DFT results

LDA (VWN) run on V₆RuCo (Pm3̄) finished: average DOS within approximately ±0.4 eV of the Fermi level = 0.952 states/eV per atom
r2SCAN run on KGeO₆I (P312), neutral Iᵢ, 54-atom cell (remark: doubtful: the moment doesn't fit the electron count, so bands are partly filled on this k-mesh) finished: cell spin magnetic moment = 0.852 μB, maximum site-projected spin moment = 0.059 μB